compound  case  theory  remark  result
gas-phase reaction SnCl3(OMe) → SnCl3 + OMe  -  a collision-limit estimate on r2SCAN-D4//PBE0-D3(BJ)  not checked against measurements  log10 of an upper bound on the high-pressure rate constant in s⁻¹ (200 °C) -11.4; log10 of an upper bound on the high-pressure rate constant in s⁻¹ (300 °C) -6.2; log10 of an upper bound on the high-pressure rate constant in s⁻¹ (400 °C) -2.5
(100) surface of β-ZrF₄ with one ZrF₄ unit added  reaction Zr* + 4 F* + 2 H(Me2amd)(g) → ZrF2(Me2amd)2(g) + 2 HF(g) (Me2amd = N,N'-dimethylacetamidinate) at the added Zr atom (originally bonded to 6 F), 1.54 nm² cell  RPBE//r2SCAN+rVV10  r2SCAN+rVV10 missed its lab check on which materials etch  overall reaction energy per atom removed 1.21 eV
clean Si(001)-2x1, one P in the nearest non-bonded like site of the top layer  reaction PH3(g) → PH2* + H* (dissociative adsorption) at the two atoms of one dimer (bare Si and bare Si), 2.36 nm² cell  r2SCAN+rVV10  not checked against measurements; the adsorbed state is at another site  adsorption energy before reaction (negative if bound) -1.31 eV
single Sb atom on freestanding graphene with a V3 defect  -  rev-vdW-DF2 on r2SCAN+rVV10 geometries  not checked against measurements; leaving the opening costs more  barrier to pass through the sheet from where it lands 2.09 eV
W adatom on W(110), 1.5% biaxial compression  -  r2SCAN+rVV10  -  distance to the nearest W atom (at the easiest hop's saddle) 2.39 Å; height above the clean surface's outermost atom (at the easiest hop's saddle) 1.89 Å; Bader charge (at the easiest hop's saddle) -0.14 e; magnitude of its Hirshfeld spin moment (at the easiest hop's saddle) 0.00 μB
AlN(0001), with NH2 on three in four of the top Al atoms and NH3 on the rest  dicarbonyl(methylcyclopentadienyl)(nitrosyl)molybdenum adsorbed, 1.00 nm² cell, gas at 10 Pa  transition-state theory on r2SCAN+rVV10  not checked against measurements; the polar slab has an unscreened field  log10 of the equilibrium fractional coverage by the intact molecule, ignoring reactions (250 °C) -7.9
added indium atom in amorphous SiO₂ of normal density made by bond switching  mean over cells' lowest sites  r2SCAN  not checked against measurements; the glass is a bond-switching model; inside a band  transition level above valence band (+3/+2) -0.25 eV; transition level above valence band (+2/+1) -0.09 eV
α-PbO2-type TiO2 with 1 Al for Ti and 1 Sb for Ti in 8 formula units  lowest arrangement found, stress-free  PBEsol  the same calculation in r2SCAN+rVV10 missed its lab check; these methods wrongly put other TiO2 phases below rutile; the α-PbO2-type cell's phonons weren't tested  energy relative to the rutile phase -3.2 meV per formula unit